1. (0001)-oriented rhombohedral Zr6MnRu3Al2O2 surface [R-3m, no. 166]: r2SCAN E_surf 1.96 J m-2
2. hexagonal YCu3O6 [P63mc, no. 186]: r2SCAN enthalpy of formation -1.45 eV atom⁻¹
3. MnFe8 [I4/mmm], (101) surface: r2SCAN work function Φ 4.08 eV
4. monoclinic La4Zn5P [P2/m, no. 10]: r2SCAN (remark: the magnetic order is undecided) net magnetic moment μ 0.07 μB/atom
5. tetragonal Ta2CoZn [P4/nmm, no. 129], spin-restricted: r2SCAN density 13.52 g/cm3, crystal binding energy relative to isolated atoms 5.55 eV atom⁻¹, electronic DOS g(E_F) 0.671 per eV per atom
6. MgRu2Se5 [C2/m]: r2SCAN+rVV10 mean atomic volume 19.3 A^3/atom
7. triclinic In2GeSe5 [P-1, no. 2]: r2SCAN+rVV10 net magnetic moment μ 0.00 μB/atom
8. hexagonal TiW4Ir3 [P-6m2, no. 187]: r2SCAN enthalpy of formation -0.10 eV atom⁻¹
9. rhombohedral YMg3AsP2 [R3m, no. 160]: r2SCAN+rVV10 net magnetic moment μ 0.00 μB/atom
10. tetragonal Mg2SnGeP4 [I-4, no. 82]: r2SCAN net magnetic moment μ 0.00 μB/atom
11. tetragonal NbCo2Pt [I4/mmm, no. 139]: r2SCAN modulus of elasticity in shear 70 GPa, Young's modulus 188 GPa
12. monoclinic Cu5InO4 [P2/c, no. 13]: r2SCAN mean atomic volume 12.2 A^3/atom